Relaxed structures from a DFT study of interstitial O near the interface of amorphous HfO2 on amorphous In2O3

They can include metastable forms and reference structures, such as a clean host or a free molecule. Learned potentials proposed many of the starting structures, and made any amorphous part.

A periodic cell (Hf40In52O159, charge +2), relaxed in r2SCAN:
251
Lattice="11 0 0 0 11 0 0 0 26.2338" pbc="T T T"
Hf 7.708 8.129 0.173
Hf 5.622 5.442 0.298
O 9.521 7.149 0.252
O 5.849 9.465 0.25
O 10.974 4.567 0.406
In 1.825 5.657 0.467
O 3.915 6.405 0.493
In 9.822 0.233 0.617
O 1.055 0.823 0.572
O 7.715 0.906 0.741
O 2.691 3.663 0.994
O 2.763 9.622 1.125
In 4.328 8.268 1.319
In 5.722 0.346 1.377
In 0.735 2.895 1.413
O 3.772 1.262 1.572
O 6.526 7.139 1.595
O 8.666 9.375 1.609
O 9.888 1.975 1.909
In 10.68 8.294 1.855
In 7.903 2.855 2.039
O 5.55 4.569 2.08
O 1.414 7.124 2.061
In 2.134 0.145 2.425
O 6.081 2.004 2.657
In 4.168 3.042 2.69
O 0.931 4.709 2.923
O 0.232 10.111 3.022
O 8.146 4.669 3.195
O 5.617 10.162 3.207
O 1.345 1.925 3.303
O 4.28 7.406 3.299
In 7.509 9.215 3.268
In 6.244 5.992 3.44
In 10.095 5.351 3.618
In 2.378 6.379 3.739
O 9.79 7.458 3.679
In 10.275 1.414 3.941
O 8.235 1.926 4.088
O 3.461 4.49 4.152
O 6.831 7.703 4.448
O 2.767 10.539 4.468
In 6.307 0.918 4.57
O 4.323 1.991 4.652
In 1.538 3.582 4.674
O 10.385 3.407 4.806
In 4.342 8.967 4.801
In 0.922 9.582 4.93
O 7.871 10.383 4.944
O 2.335 7.985 5.16
In 8.164 3.651 5.335
O 6.314 5.072 5.418
O 1.219 5.582 5.549
In 8.583 7.42 5.513
O 10.726 0.343 5.674
O 9.171 5.484 5.699
In 4.76 3.699 5.815
In 3.222 0.834 6.144
O 6.671 2.409 6.2
O 5.12 10.673 6.166
O 1.829 2.511 6.421
O 0.18 8.626 6.65
O 4.536 7.911 6.678
O 9.742 8.659 6.734
In 8.944 10.65 6.665
In 10.719 4.901 6.985
In 2.538 6.751 6.96
O 4.07 5.169 7.221
O 7.408 7.806 7.201
In 5.877 6.298 7.267
O 4.205 2.33 7.48
O 9.7 3.069 7.509
In 0.349 1.573 7.561
O 1.941 10.929 7.684
In 6.011 1.382 7.881
In 5.688 9.322 7.883
O 1.501 4.989 8.127
O 7.402 10.772 8.102
O 10.148 0.077 8.393
O 10.047 6.298 8.447
In 2.959 3.628 8.534
O 7.239 5.148 8.628
O 1.75 7.647 8.684
In 0.5 9.337 8.719
O 4.74 10.962 9.034
In 8.242 7.191 9.079
O 5.871 7.659 9.162
In 8.678 3.5 9.338
O 1.502 2.193 9.391
In 2.717 0.407 9.643
O 6.637 2.383 9.617
O 9.612 8.836 9.702
In 0.786 6.03 9.776
In 8.656 10.792 9.995
O 10.384 4.435 10.097
O 4.024 4.236 10.174
In 6.021 4.46 10.223
O 1.419 10.035 10.522
O 9.352 1.82 10.628
In 5.621 0.812 10.878
O 6.712 10.003 10.877
In 0.351 2.865 11.099
O 7.908 7.311 11.181
In 5.677 8.01 11.2
O 7.821 4.261 11.317
O 3.547 7.43 11.279
O 3.653 1.17 11.358
O 1.661 4.731 11.517
O 0.472 7.158 11.476
O 5.724 5.903 11.759
In 9.687 8.262 11.813
In 1.982 8.606 11.933
In 3.65 5.413 11.986
O 9.067 10.296 12.052
In 8.3 2.593 12.436
O 6.756 1.195 12.523
In 7.668 5.863 12.748
O 0.982 1.603 12.755
O 10.236 3.682 12.856
In 0.223 5.515 12.957
In 3.057 2.24 13.056
O 4.458 3.714 13.117
O 5.826 8.686 13.207
In 7.219 10.251 13.227
O 0.208 9.045 13.305
O 9.493 6.787 13.407
In 10.502 10.991 13.351
O 3.12 9.088 13.596
O 9.291 1.581 14.02
O 7.213 3.509 14.168
O 1.591 3.977 14.217
O 3.979 6.104 14.169
O 3.675 1.026 14.615
Hf 0.139 2.667 14.612
O 6.714 6.038 14.585
O 0.792 6.474 14.738
Hf 4.526 8.108 14.739
O 8.747 9.316 14.657
Hf 5.401 4.337 14.815
In 2.264 10.466 14.871
O 6.913 0.369 15.147
Hf 10.421 8.025 15.123
O 0.517 0.567 15.151
Hf 2.431 5.528 15.527
Hf 7.952 2.221 15.613
O 9.693 3.659 15.633
O 1.183 8.859 15.741
O 6.193 8.446 15.84
O 3.594 3.876 15.922
O 3.873 9.769 16.111
Hf 4.947 0.649 16.207
O 9.228 6.536 16.25
O 5.911 2.623 16.254
O 3.338 7.212 16.335
Hf 7.159 6.843 16.454
Hf 8.091 10.092 16.477
O 9.162 0.838 16.587
O 0.903 2.486 16.601
O 5.705 5.371 16.714
O 10.045 9.314 16.875
Hf 9.41 4.752 17.284
Hf 0.107 0.814 17.414
O 1.746 5.082 17.371
Hf 2.293 8.544 17.414
O 8.057 3.243 17.465
O 6.277 10.745 17.48
O 3.668 1.194 17.626
Hf 2.584 3.153 17.654
O 7.842 8.386 17.743
O 1.516 10.436 17.869
Hf 6.259 3.998 18.006
O 0.681 7.505 18.132
O 7.668 5.628 18.24
O 4.412 3.467 18.549
O 10.62 4.474 18.788
Hf 9.956 8.627 18.831
O 8.518 10.38 18.808
O 1.503 1.7 18.948
O 10.084 1.587 19.041
Hf 6.594 9.689 19.121
O 3.179 9.074 19.205
Hf 2.939 0.181 19.373
Hf 1.22 5.843 19.367
O 5.855 7.853 19.355
O 3.157 6.305 19.549
O 2.143 3.915 19.638
O 9.071 7.206 19.891
O 4.98 10.731 19.901
Hf 0.243 2.949 20.137
O 6.154 4.471 20.08
Hf 7.16 6.407 20.202
O 10.525 9.92 20.251
Hf 8.952 0.609 20.426
Hf 4.106 3.68 20.52
Hf 4.045 7.691 20.499
O 7.216 1.805 20.586
O 0.513 7.435 20.637
O 3.684 1.715 20.769
O 7.205 10.25 21.048
O 0.295 4.921 21.186
O 1.942 10.766 21.204
O 9.585 2.499 21.348
O 8.445 5.142 21.28
Hf 5.634 0.786 21.526
O 5.491 6.654 21.484
Hf 0.867 9.109 21.723
Hf 7.468 3.495 21.824
Hf 9.915 6.536 21.831
O 1.097 2.473 21.988
O 3.205 4.729 21.978
O 7.813 7.599 21.979
O 2.804 8.076 22.033
O 5.383 2.858 22.145
O 9.334 0.129 22.372
O 10.029 8.53 22.63
O 4.265 10.934 22.722
Hf 2.47 1.062 22.819
Hf 8.061 9.56 22.872
Hf 1.329 4.442 23.011
O 6.471 4.787 23.186
O 0.678 6.47 23.199
Hf 10.237 1.79 23.288
Hf 6.486 6.81 23.349
O 6.796 0.332 23.512
O 8.22 2.803 23.527
Hf 4.458 4.39 23.598
O 6.171 8.839 23.625
O 0.813 0.599 23.821
O 2.998 2.821 23.805
O 1.181 9.043 23.807
O 9.241 6.279 23.883
O 4.565 6.431 23.937
O 10.771 3.658 24.008
Hf 2.644 7.314 23.984
O 2.502 5.225 24.514
Hf 5.037 10.31 24.516
Hf 10.486 7.874 24.665
O 8.597 9.01 24.781
O 3.137 0.415 24.864
O 3.548 8.899 24.927
O 9.354 1.135 25.025
Hf 7.425 1.778 25.091
In 9.393 4.74 25.307
O 6.906 6.548 25.376
O 4.985 3.855 25.489
O 5.482 1.12 25.575
O 1.298 7.388 25.599
Hf 1.786 10.069 25.554
In 3.533 2.238 25.859
O 7.805 3.64 26.207
O 10.875 9.49 26.223

A periodic cell (Hf40In52O159, net moment 2 μB), relaxed in r2SCAN:
251
Lattice="11 0 0 0 11 0 0 0 26.2338" pbc="T T T"
O 9.524 7.171 0.244
Hf 7.732 8.183 0.198
O 5.854 9.487 0.213
Hf 5.574 5.477 0.278
O 10.967 4.583 0.429
In 9.811 0.259 0.633
O 1.057 0.797 0.604
In 1.8 5.685 0.56
O 3.886 6.44 0.592
O 7.717 0.948 0.727
O 2.708 3.646 0.968
O 2.781 9.597 1.156
In 5.771 0.314 1.405
In 0.754 2.891 1.427
In 4.408 8.308 1.409
O 3.788 1.221 1.594
O 6.511 7.243 1.641
O 8.631 9.464 1.589
O 9.892 2 1.925
In 10.687 8.372 1.874
In 7.911 2.903 2.026
O 5.677 4.571 2.029
O 1.321 7.104 2.174
In 2.119 0.108 2.483
O 6.116 1.987 2.654
In 4.243 3.02 2.662
O 0.989 4.632 2.901
O 0.253 10.071 3.112
O 8.257 4.724 3.184
O 5.713 10.068 3.2
O 1.3 1.886 3.324
In 6.377 6.016 3.418
O 4.305 7.438 3.373
In 7.644 9.045 3.382
In 10.201 5.46 3.476
O 9.486 7.543 3.461
In 2.447 6.428 3.779
In 10.253 1.498 4.003
O 8.238 2.005 4.067
O 3.528 4.408 4.05
O 2.735 10.522 4.497
In 6.358 0.888 4.575
O 4.347 1.912 4.644
In 1.576 3.541 4.638
O 7.022 7.558 4.657
In 4.335 9 4.847
O 10.388 3.56 4.937
O 7.955 10.43 4.914
In 0.856 9.57 5.103
O 6.2 4.95 5.231
In 8.117 3.704 5.293
O 2.333 8.052 5.307
O 10.886 6.283 5.361
O 1.847 5.468 5.575
O 10.724 0.451 5.714
In 9.013 7.394 5.657
In 4.697 3.648 5.807
In 3.221 0.81 6.138
O 6.662 2.391 6.191
O 5.139 10.623 6.167
O 8.577 5.436 6.307
O 1.85 2.495 6.411
O 10.39 8.861 6.501
O 4.729 7.825 6.639
In 9.005 10.479 6.679
In 10.607 4.868 6.938
In 6.236 6.252 6.967
In 2.787 6.757 7.04
O 7.674 7.959 7.241
O 4.258 5.138 7.296
O 4.186 2.272 7.497
In 0.334 1.575 7.561
O 9.752 3.03 7.635
O 1.898 10.859 7.622
In 6.027 1.369 7.868
In 5.794 9.292 7.872
O 1.46 4.958 8.096
O 7.434 10.785 8.091
O 10.15 0.056 8.422
In 2.954 3.623 8.503
O 10.033 6.212 8.6
O 1.693 7.653 8.558
In 0.412 9.279 8.6
O 7.226 5.172 8.676
O 4.742 10.926 9.012
In 8.185 7.176 9.169
O 5.972 7.683 9.173
O 1.503 2.168 9.391
In 8.642 3.529 9.352
In 2.7 0.348 9.595
O 6.614 2.389 9.607
O 9.587 8.806 9.695
In 0.879 6.044 9.77
In 8.66 10.796 9.987
O 3.972 4.177 10.207
In 5.96 4.49 10.187
O 10.299 4.574 10.159
O 1.385 9.98 10.44
O 9.361 1.854 10.639
In 5.615 0.806 10.853
O 6.724 10.014 10.879
In 0.33 2.895 11.066
In 5.652 8.015 11.199
O 3.633 1.089 11.342
O 7.762 4.256 11.321
O 7.897 7.34 11.261
O 3.532 7.419 11.251
O 1.641 4.733 11.503
O 0.491 7.167 11.471
O 5.703 5.906 11.756
In 9.705 8.266 11.817
In 1.997 8.627 11.9
In 3.637 5.421 11.995
O 9.078 10.308 12.041
In 8.273 2.6 12.432
O 6.728 1.208 12.518
O 0.977 1.625 12.743
O 10.227 3.691 12.839
In 7.654 5.858 12.757
In 3.066 2.207 13.007
In 0.208 5.529 12.954
O 4.429 3.71 13.133
O 5.814 8.705 13.206
In 7.213 10.265 13.2
In 10.501 0.019 13.335
O 0.213 9.07 13.305
O 9.499 6.799 13.42
O 3.127 9.098 13.577
O 9.278 1.598 14.017
O 7.202 3.536 14.176
O 1.568 4.008 14.223
O 3.968 6.112 14.172
O 3.654 1.035 14.61
Hf 0.135 2.689 14.601
O 6.692 6.066 14.589
O 0.781 6.487 14.744
Hf 4.532 8.124 14.739
O 8.744 9.337 14.658
Hf 5.386 4.353 14.814
In 2.251 10.458 14.853
O 6.898 0.389 15.146
O 0.51 0.58 15.141
Hf 10.443 8.063 15.127
Hf 2.419 5.548 15.53
Hf 7.939 2.24 15.607
O 9.692 3.681 15.635
O 1.202 8.861 15.736
O 3.581 3.892 15.932
O 6.191 8.469 15.856
O 3.873 9.784 16.099
Hf 4.934 0.657 16.196
O 5.898 2.641 16.258
O 9.229 6.57 16.269
O 3.347 7.216 16.349
Hf 7.151 6.866 16.454
Hf 8.078 10.105 16.472
O 9.139 0.864 16.587
O 0.893 2.486 16.601
O 5.698 5.388 16.718
O 10.043 9.402 16.886
Hf 9.406 4.774 17.282
Hf 0.09 0.799 17.396
O 1.73 5.096 17.378
Hf 2.271 8.551 17.4
O 8.048 3.268 17.461
O 6.256 10.757 17.48
O 3.664 1.208 17.626
Hf 2.571 3.161 17.647
O 7.841 8.401 17.768
O 1.525 10.452 17.87
Hf 6.248 4.016 18.005
O 0.657 7.522 18.147
O 7.657 5.644 18.248
O 4.401 3.484 18.553
O 10.607 4.482 18.796
Hf 9.906 8.65 18.798
O 8.486 10.41 18.812
O 10.082 1.585 19.038
O 1.496 1.706 18.951
Hf 6.574 9.699 19.116
O 3.164 9.069 19.215
Hf 2.926 0.184 19.367
Hf 1.209 5.856 19.378
O 5.841 7.86 19.373
O 2.13 3.922 19.641
O 3.153 6.293 19.58
O 9.079 7.204 19.897
O 4.964 10.74 19.903
Hf 0.239 2.953 20.133
O 6.142 4.489 20.085
Hf 7.155 6.423 20.211
O 10.506 9.909 20.243
Hf 8.942 0.619 20.422
Hf 4.09 3.694 20.521
Hf 4.036 7.694 20.516
O 7.204 1.814 20.584
O 0.537 7.425 20.678
O 3.675 1.728 20.769
O 7.187 10.257 21.048
O 0.288 4.927 21.197
O 1.933 10.771 21.205
O 9.579 2.507 21.34
O 8.435 5.151 21.289
Hf 5.62 0.794 21.527
O 5.489 6.666 21.517
Hf 0.86 9.114 21.73
Hf 7.457 3.503 21.821
Hf 9.91 6.546 21.837
O 1.094 2.487 21.991
O 3.197 4.738 21.99
O 7.813 7.61 21.98
O 5.375 2.869 22.146
O 2.807 8.072 22.061
O 9.325 0.136 22.366
O 10.029 8.54 22.637
O 4.255 10.945 22.724
Hf 2.457 1.066 22.825
Hf 8.05 9.571 22.868
Hf 1.321 4.452 23.027
O 6.471 4.789 23.199
O 0.647 6.463 23.242
Hf 10.225 1.797 23.285
Hf 6.513 6.808 23.378
O 6.786 0.334 23.508
O 8.21 2.793 23.509
Hf 4.452 4.392 23.607
O 6.164 8.84 23.615
O 0.796 0.607 23.807
O 3.002 2.816 23.814
O 1.181 9.04 23.824
O 9.196 6.297 23.882
O 10.759 3.663 24.013
O 4.588 6.422 24.008
Hf 2.646 7.311 24.015
O 2.503 5.231 24.522
Hf 5.035 10.309 24.521
Hf 10.487 7.884 24.676
O 8.59 9.024 24.776
O 3.121 0.402 24.872
O 3.556 8.896 24.929
O 9.349 1.136 25.019
Hf 7.418 1.793 25.092
In 9.405 4.77 25.318
O 6.9 6.578 25.421
O 4.989 3.861 25.493
O 5.479 1.123 25.579
O 1.309 7.404 25.634
Hf 1.804 10.041 25.6
In 3.544 2.212 25.874
O 7.838 3.639 26.183
O 10.87 9.505 26.221

A periodic cell (Hf40In52O159, charge +2), relaxed in r2SCAN:
251
Lattice="11 0 0 0 11 0 0 0 26.2338" pbc="T T T"
Hf 7.732 8.137 0.203
Hf 5.728 5.407 0.314
O 9.55 7.171 0.258
O 5.826 9.444 0.297
O 10.992 4.586 0.398
In 1.856 5.659 0.456
O 3.993 6.345 0.494
In 9.816 0.253 0.645
O 1.045 0.86 0.576
O 7.713 0.925 0.752
O 2.717 3.665 0.991
O 2.738 9.695 1.104
In 4.206 8.251 1.238
In 5.721 0.33 1.405
In 0.745 2.921 1.409
O 3.78 1.269 1.6
O 6.646 7.068 1.59
O 8.678 9.386 1.639
In 10.777 8.316 1.84
O 9.893 2.008 1.926
In 7.907 2.881 2.043
O 1.572 7.203 1.985
O 5.661 4.553 2.112
In 2.109 0.168 2.446
O 6.101 1.994 2.675
In 4.215 3.07 2.674
O 0.998 4.718 2.898
O 0.224 10.157 3.051
O 8.255 4.692 3.189
O 1.344 1.947 3.316
O 4.344 7.494 3.277
In 7.54 9.243 3.32
O 5.655 10.207 3.294
In 6.405 6.029 3.426
In 10.189 5.375 3.622
In 2.431 6.415 3.676
O 10.075 7.485 3.713
In 10.284 1.466 3.966
O 8.256 1.997 4.1
O 3.532 4.543 4.121
O 7.168 7.637 4.479
O 2.693 10.583 4.522
In 6.355 0.973 4.596
In 1.63 3.594 4.626
O 4.311 2.045 4.661
In 4.279 9.082 4.73
O 10.453 3.445 4.906
In 0.801 9.559 4.999
O 7.934 10.439 4.966
O 2.289 8.038 5.13
In 8.21 3.74 5.308
O 6.396 5.093 5.369
O 1.33 5.595 5.507
In 8.953 7.555 5.595
O 10.736 0.459 5.721
O 9.288 5.543 5.726
In 4.815 3.752 5.799
In 3.196 0.905 6.141
O 6.709 2.492 6.21
O 5.137 10.798 6.197
O 1.81 2.664 6.508
O 4.661 7.993 6.535
O 10.408 8.857 6.487
In 9.018 10.524 6.686
In 2.671 6.768 6.834
In 10.902 4.817 6.895
In 6.024 6.398 7.095
O 4.207 5.257 7.17
O 7.644 7.85 7.219
O 4.214 2.377 7.463
In 0.31 1.592 7.564
O 1.89 10.991 7.645
O 9.811 3.171 7.695
In 6.004 1.388 7.829
In 5.676 9.395 7.854
O 1.658 5.184 8.136
O 7.411 10.789 8.083
O 10.025 6.252 8.325
O 10.122 0.084 8.437
O 1.843 7.851 8.414
In 2.91 3.614 8.464
O 7.19 5.197 8.613
In 0.393 9.297 8.595
O 4.692 10.998 9.017
O 5.851 7.709 9.081
In 8.178 7.153 9.154
In 8.542 3.513 9.346
O 1.432 2.242 9.41
O 10.646 5.497 9.417
In 2.654 0.396 9.627
O 6.568 2.439 9.57
O 9.556 8.795 9.64
In 1.736 6.35 9.913
In 8.614 10.787 9.982
O 3.889 4.402 10.113
In 5.901 4.542 10.162
O 9.656 5.123 10.332
O 1.379 9.98 10.431
O 9.361 1.953 10.611
O 6.649 10.041 10.829
In 5.572 0.865 10.852
O 3.283 7.295 11.146
In 5.631 8.059 11.128
In 0.343 2.807 11.16
O 7.813 7.408 11.209
O 3.598 1.229 11.32
O 7.615 4.255 11.379
O 1.577 4.705 11.446
O 0.497 7.208 11.416
O 5.626 5.996 11.7
In 9.686 8.262 11.761
In 1.915 8.7 11.989
O 9.047 10.307 12.002
In 3.636 5.364 12.107
O 6.741 1.207 12.482
In 8.253 2.634 12.465
In 7.566 5.928 12.732
O 0.966 1.566 12.797
O 10.228 3.686 12.804
In 0.141 5.559 12.848
In 3.023 2.232 13.088
O 4.481 3.679 13.121
O 5.768 8.687 13.14
In 7.154 10.26 13.176
O 0.176 9.033 13.311
O 9.439 6.812 13.356
O 3.146 9.113 13.564
In 10.294 10.886 13.56
O 9.262 1.62 14.026
O 3.913 6.115 14.138
O 7.203 3.506 14.224
O 1.625 3.935 14.162
O 3.656 1.007 14.62
Hf 0.146 2.662 14.595
O 6.613 6.058 14.571
O 8.787 9.42 14.592
O 0.729 6.405 14.699
Hf 4.534 8.117 14.751
Hf 5.401 4.308 14.853
In 2.239 10.451 14.875
O 6.888 0.366 15.132
Hf 10.437 8.003 15.128
O 0.49 0.554 15.182
Hf 2.394 5.516 15.51
Hf 7.941 2.208 15.641
O 9.699 3.649 15.637
O 1.206 8.808 15.701
O 6.253 8.48 15.774
O 3.58 3.881 15.92
O 3.88 9.746 16.087
Hf 4.936 0.638 16.21
O 9.176 6.527 16.215
O 5.897 2.608 16.283
O 3.35 7.185 16.324
Hf 7.136 6.843 16.466
Hf 8.057 10.062 16.471
O 9.145 0.81 16.583
O 0.914 2.483 16.581
O 5.707 5.351 16.728
O 9.993 9.272 16.841
Hf 9.399 4.748 17.276
Hf 0.102 0.819 17.413
O 1.719 5.077 17.355
Hf 2.263 8.518 17.391
O 8.058 3.235 17.48
O 6.258 10.735 17.48
O 3.652 1.185 17.624
Hf 2.574 3.153 17.657
O 7.799 8.37 17.763
O 1.495 10.425 17.845
Hf 6.261 3.986 18.033
O 0.646 7.489 18.105
O 7.661 5.623 18.247
O 4.404 3.462 18.553
O 10.604 4.468 18.781
Hf 9.915 8.631 18.805
O 8.497 10.377 18.801
O 1.487 1.697 18.94
O 10.066 1.591 19.038
Hf 6.576 9.685 19.128
O 3.155 9.074 19.184
O 5.826 7.854 19.348
Hf 2.92 0.171 19.367
Hf 1.198 5.843 19.362
O 3.131 6.311 19.526
O 2.13 3.914 19.632
O 9.055 7.213 19.894
O 4.96 10.726 19.906
Hf 0.227 2.949 20.138
O 6.141 4.473 20.09
Hf 7.146 6.415 20.207
O 10.511 9.92 20.229
Hf 8.942 0.607 20.424
Hf 4.095 3.677 20.526
Hf 4.022 7.692 20.482
O 7.205 1.811 20.587
O 0.504 7.432 20.623
O 3.671 1.712 20.773
O 7.194 10.256 21.053
O 0.28 4.918 21.178
O 1.927 10.774 21.201
O 8.432 5.145 21.28
O 9.575 2.497 21.352
Hf 5.624 0.788 21.526
O 5.473 6.665 21.471
Hf 0.85 9.111 21.703
Hf 7.454 3.502 21.833
Hf 9.908 6.538 21.828
O 1.089 2.474 21.986
O 3.196 4.734 21.972
O 7.799 7.602 21.987
O 2.79 8.098 22.017
O 5.373 2.859 22.149
O 9.334 0.13 22.373
O 10.021 8.531 22.619
O 4.263 10.935 22.729
Hf 2.469 1.073 22.815
Hf 8.06 9.563 22.88
Hf 1.325 4.449 23.006
O 6.454 4.806 23.184
O 0.689 6.478 23.174
Hf 10.229 1.795 23.295
Hf 6.45 6.832 23.345
O 6.794 0.349 23.527
O 8.212 2.817 23.538
Hf 4.443 4.407 23.61
O 6.162 8.862 23.627
O 0.815 0.615 23.841
O 2.992 2.832 23.804
O 1.17 9.062 23.795
O 9.267 6.282 23.886
O 4.534 6.457 23.905
O 10.768 3.662 24.002
Hf 2.623 7.329 23.965
O 2.5 5.234 24.51
Hf 5.03 10.318 24.528
Hf 10.486 7.881 24.663
O 8.601 9.018 24.783
O 3.144 0.438 24.856
O 3.534 8.905 24.95
O 9.348 1.151 25.039
Hf 7.415 1.783 25.096
In 9.408 4.749 25.311
O 6.909 6.583 25.356
O 5.009 3.849 25.484
Hf 1.761 10.12 25.53
O 5.484 1.108 25.601
O 1.293 7.386 25.582
In 3.547 2.242 25.867
O 7.782 3.691 26.217
O 10.875 9.517 26.227

A periodic cell (Hf40In52O159, charge +1, net moment 1 μB), relaxed in r2SCAN:
251
Lattice="11 0 0 0 11 0 0 0 26.2338" pbc="T T T"
O 10.887 9.496 0.007
Hf 7.734 8.143 0.204
Hf 5.626 5.459 0.304
O 9.54 7.153 0.262
O 5.851 9.459 0.258
O 10.995 4.58 0.401
In 1.829 5.686 0.529
O 3.928 6.411 0.545
In 9.842 0.236 0.635
O 1.073 0.832 0.564
O 7.74 0.886 0.749
O 2.735 3.664 0.98
O 2.794 9.661 1.109
In 5.747 0.329 1.39
In 0.769 2.903 1.383
In 4.325 8.279 1.368
O 3.802 1.26 1.587
O 6.541 7.167 1.635
O 8.674 9.345 1.665
O 9.916 1.994 1.903
In 10.736 8.316 1.881
In 7.939 2.865 2.043
O 5.671 4.565 2.075
O 1.512 7.216 2.056
In 2.134 0.136 2.437
O 6.129 1.99 2.668
In 4.242 3.058 2.655
O 1.032 4.716 2.876
O 8.28 4.681 3.139
O 0.205 10.172 3.053
O 5.634 10.156 3.228
O 1.367 1.925 3.272
In 7.5 9.174 3.33
In 6.496 5.946 3.431
O 4.286 7.494 3.364
In 10.202 5.342 3.609
In 2.407 6.429 3.741
O 10.045 7.45 3.741
In 10.311 1.438 3.933
O 8.286 1.99 4.108
O 3.575 4.515 4.103
O 7.169 7.569 4.503
O 2.672 10.554 4.493
In 6.348 0.933 4.577
O 4.317 1.994 4.635
In 1.69 3.553 4.579
O 10.513 3.438 4.839
In 4.232 9.045 4.81
O 7.892 10.417 4.947
In 0.783 9.565 5.015
O 2.239 8.035 5.249
In 8.27 3.636 5.435
O 6.424 5.015 5.391
O 1.406 5.544 5.508
In 8.946 7.501 5.648
O 10.719 0.451 5.703
O 9.303 5.484 5.719
In 4.816 3.7 5.789
In 3.196 0.855 6.129
O 5.086 10.672 6.131
O 6.693 2.4 6.201
O 1.808 2.579 6.447
O 10.354 8.88 6.46
O 4.609 7.897 6.61
In 8.989 10.542 6.668
In 10.942 4.674 6.81
In 2.644 6.717 6.95
In 6.004 6.319 7.114
O 4.177 5.172 7.2
O 7.546 7.881 7.202
O 4.223 2.312 7.431
O 9.666 3.076 7.476
In 0.333 1.532 7.556
O 1.89 10.876 7.602
In 5.649 9.373 7.834
In 6.035 1.404 7.893
O 10.471 6.665 7.924
O 1.584 4.979 8.112
O 7.398 10.771 8.08
O 10.131 0.045 8.416
O 9.413 6.027 8.442
In 2.985 3.556 8.513
O 7.118 5.175 8.626
O 1.744 7.647 8.587
In 0.366 9.21 8.595
O 4.693 10.972 8.991
In 7.941 7.394 9.238
O 5.811 7.752 9.159
In 8.748 3.666 9.335
O 1.496 2.144 9.37
In 2.65 0.314 9.607
O 6.58 2.385 9.645
O 9.512 8.808 9.673
In 1.07 5.97 9.854
O 10.541 4.472 10.024
In 8.631 10.854 9.994
O 3.967 4.21 10.189
In 5.972 4.439 10.214
O 1.339 9.934 10.414
O 9.321 1.895 10.577
In 5.568 0.826 10.865
O 6.663 10.025 10.865
In 0.324 2.854 11.095
In 5.54 8.041 11.234
O 3.588 1.088 11.343
O 7.834 4.325 11.276
O 3.462 7.393 11.255
O 7.807 7.424 11.315
O 0.428 7.149 11.424
O 1.695 4.749 11.587
O 5.699 5.911 11.735
In 9.675 8.279 11.81
In 1.938 8.618 11.921
In 3.662 5.411 12.049
O 9.054 10.324 12.018
In 8.276 2.631 12.406
O 6.733 1.236 12.494
O 0.972 1.628 12.768
In 7.625 5.886 12.775
O 10.218 3.692 12.853
In 3.036 2.219 13.022
In 0.187 5.525 12.961
O 4.447 3.686 13.137
O 5.779 8.726 13.213
In 7.168 10.285 13.173
O 0.195 9.031 13.293
O 9.475 6.805 13.41
In 10.328 10.905 13.535
O 3.112 9.075 13.572
O 9.251 1.618 14.011
O 7.206 3.548 14.162
O 1.564 4.006 14.243
O 3.967 6.106 14.184
O 3.65 1.028 14.605
Hf 0.134 2.677 14.588
O 6.664 6.071 14.602
O 8.797 9.428 14.61
Hf 5.385 4.342 14.831
O 0.766 6.471 14.754
Hf 4.524 8.133 14.769
In 2.246 10.458 14.831
O 6.886 0.383 15.134
Hf 10.443 8.03 15.143
O 0.502 0.571 15.162
Hf 2.416 5.535 15.538
Hf 7.935 2.242 15.601
O 9.687 3.666 15.64
O 1.194 8.863 15.722
O 6.231 8.485 15.829
O 3.58 3.885 15.937
O 3.873 9.777 16.086
Hf 4.929 0.656 16.194
O 5.896 2.638 16.246
O 9.201 6.555 16.257
O 3.341 7.216 16.355
Hf 7.138 6.857 16.477
Hf 8.059 10.097 16.473
O 9.135 0.847 16.573
O 0.897 2.485 16.599
O 5.691 5.378 16.734
O 10.008 9.34 16.864
Hf 9.399 4.758 17.284
Hf 0.09 0.816 17.407
O 1.731 5.089 17.382
Hf 2.251 8.549 17.399
O 8.043 3.253 17.464
O 6.252 10.755 17.48
O 3.654 1.195 17.623
Hf 2.57 3.154 17.655
O 7.822 8.392 17.778
O 1.499 10.444 17.876
Hf 6.249 4.003 18.019
O 0.646 7.509 18.13
O 7.657 5.631 18.255
O 4.404 3.458 18.558
O 10.606 4.473 18.792
Hf 9.899 8.64 18.8
O 8.488 10.405 18.801
O 10.072 1.59 19.039
O 1.492 1.702 18.953
Hf 6.574 9.695 19.121
O 3.162 9.071 19.2
Hf 2.923 0.178 19.369
Hf 1.207 5.847 19.374
O 5.837 7.856 19.366
O 2.133 3.916 19.644
O 3.146 6.296 19.565
O 9.071 7.201 19.899
O 4.964 10.735 19.906
Hf 0.236 2.95 20.139
O 6.139 4.479 20.091
Hf 7.152 6.416 20.215
O 10.499 9.908 20.24
Hf 8.947 0.607 20.425
Hf 4.094 3.682 20.527
Hf 4.032 7.692 20.502
O 7.21 1.806 20.589
O 0.525 7.422 20.659
O 3.671 1.715 20.782
O 7.196 10.247 21.051
O 0.288 4.916 21.192
O 1.931 10.765 21.204
O 9.584 2.494 21.35
O 8.436 5.141 21.287
Hf 5.629 0.785 21.529
O 5.485 6.666 21.505
Hf 0.854 9.108 21.719
Hf 7.461 3.493 21.831
Hf 9.912 6.534 21.835
O 1.096 2.473 21.994
O 3.203 4.734 21.987
O 7.812 7.599 21.987
O 2.799 8.078 22.042
O 5.38 2.857 22.15
O 9.337 0.124 22.372
O 10.026 8.527 22.635
O 4.269 10.927 22.725
Hf 2.478 1.063 22.816
Hf 8.061 9.559 22.878
Hf 1.328 4.445 23.022
O 6.472 4.786 23.197
O 0.664 6.458 23.216
Hf 10.243 1.784 23.287
Hf 6.496 6.807 23.368
O 6.8 0.326 23.516
O 8.22 2.785 23.522
Hf 4.454 4.395 23.612
O 6.176 8.836 23.634
O 0.823 0.596 23.823
O 3.005 2.82 23.811
O 1.173 9.04 23.809
O 9.226 6.281 23.889
O 10.768 3.651 24.009
O 4.576 6.432 23.973
Hf 2.642 7.311 23.992
O 2.509 5.227 24.518
Hf 5.044 10.304 24.525
Hf 10.492 7.868 24.675
O 8.601 9.014 24.793
O 3.151 0.419 24.86
O 3.548 8.902 24.917
O 9.371 1.123 25.027
Hf 7.445 1.768 25.099
In 9.41 4.745 25.315
O 6.916 6.56 25.405
O 5.004 3.862 25.499
Hf 1.794 10.077 25.548
O 5.502 1.115 25.587
O 1.306 7.388 25.602
In 3.558 2.228 25.863
O 7.842 3.614 26.199
